Simulation summary

Crystal & Symmetry & Case & Theory & Electron-phonon coupling constant λ & Electrons' mean free path at 300 K [nm] \\
\hline
TiTaB2 & Amm2 & - & DFT (r2SCAN) & 0.307 & 9.710 \\
A15 Zr3Au & Pm-3n & - & DFT (r2SCAN) & 0.620 & 3.400 \\
ScRhAgAu & Pmmm & - & DFT (r2SCAN) & 0.082 & 44.53 \\
Ti3MoSi2 & Fmm2 & - & DFT (r2SCAN) & 0.435 & 3.402 \\
WTaGeSi3 & Cm & - & DFT (r2SCAN) & 0.238 & 13.50 \\
ZrRh & Pnma & - & DFT (PBEsol) & 0.289 & 7.051 \\
VW & Fd-3m & 2 + 2 superlattice & DFT (PBEsol) & 0.405 & 9.018 \\
TiIr & Pnma & - & DFT (r2SCAN) & 0.874 & 2.480 \\
TiWCu & P4/nmm & +1.2% biaxial strain in the (110) plane & DFT (PBEsol) & 0.258 & 9.677 \\
NbMoAl & Imma & - & DFT (r2SCAN) & 0.640 & 3.389 \\
InAuNiSn & P3m1 & +0.75% biaxial strain in the (11-20) plane & DFT (PBEsol) & 0.382 & 11.43 \\
SrAlSi & Cmcm & on the lattice of CaAlSi & DFT (r2SCAN) & 0.456 & 5.988 \\